Calculated properties

According to r2SCAN+rVV10, a neutral native As interstitial in hexagonal AsCsZn (P-6m2) (pure-element reservoirs, 36-atom supercell) has a defect formation enthalpy ΔH_f of 1.4 eV.

According to DFT-HSE06, monoclinic Nb4S2Se2Ta (C2/m) (remark: doubtful: it includes the strain energy of another functional's geometry) has a formation energy of -0.9 eV atom⁻¹.

According to DFT-r2SCAN, the (11-20) surface of CoNi2Cu5 (R3m) (6.2 Å film) has an avg. NN distance r_NN of 2.410 angstrom, a distance between the top and bottom atomic planes of the slab of 4.931 angstrom and a smallest interatomic separation of 2.318 angstrom.

At the DFT-PBEsol level, rhombohedral Ba2Ga2SrZn2 (R-3m) shows a minimum optical phonon frequency ω_min at the Γ point (imaginary modes negative) of 34.70 cm^-1.

According to MS-PBEl, PdHg (P213) has an electronic DOS in a window of about ±0.2 eV centered on the Fermi energy of 0.424 states/eV per atom.

According to DFT-r2SCAN, a neutral Sb vacancy defect (site 4 of 4) in tetragonal Al5Ga2Sb7 (I-4m2) (pure-element reservoirs, 28-atom supercell) has a defect formation enthalpy ΔH_f of 3.5 eV.

According to DFT-HSE06, monoclinic CoGe2La2 (C2/m) has an electronic DOS in a window of about ±0.4 eV centered on the Fermi energy of 0.462 states/eV per atom.

According to PBEsol+DMFT, monoclinic Cu2GeO4 (C2/c) has a long-time d-shell moment in the paramagnet (maximum over sites) of 0.857 Bohr magnetons and a largest instantaneous d-shell magnetic moment of 0.940 Bohr magnetons.

According to DFT-PBEsol, a thin film exposing the (110) face of TiV2 (≈9 Å thick, Ti → Sc substitution at the outermost Ti sites) has an electron work function of 3.9 eV.

At the DFT-r2SCAN level, tetragonal ordered CaGe0.5Si0.5N2 (I-4) shows an a-axis lattice constant of 5.340 angstrom and a unit cell dimension c of 7.060 angstrom.

According to DD-r2SCANH, a Na substitutional on Ag in orthorhombic silver(I) nitrate (P2_12_12) (1 out of 8) has a theoretical maximum gap around the Fermi energy of 5.327 eV and a theoretical occupied-unoccupied gap of 5.327 eV.

According to PET-OMat-S (machine-learned potential), a Sb substitutional on Fe (15-fold site) in xifengite (Fe5Si3) (1 out of 20) has a ΔE_sub of 2.8 eV.

At the r2SCAN+D3(BJ)-ATM level, the (100) facet of orthorhombic Ag4Pd3 (Immm) (4.2 Å slab) shows an electron work function of 4.4 eV.

According to HSE12s, an In substitutional on Zn in tetragonal Au2LaZn2 (I4/mmm) (1 out of 10) has an electronic DOS in a window of about ±0.4 eV centered on the Fermi energy of 0.471 states/eV per atom.

According to EAM (force field), triclinic PdTa4 (P-1) has a polycrystalline shear modulus in the Voigt-Reuss-Hill approximation of 60.01 GPa, an aggregate Young's modulus Y (VRH) of 161.7 GPa, a C11 of 256.8 GPa, a C12 of 123.7 GPa, a C13 of 151.3 GPa and a C33 of 222.5 GPa.

According to HISS, rhombohedral ordered Cd0.25Zn0.75Se0.5Te0.5 (R3m) has an electron effective mass m* of 0.14 mₑ.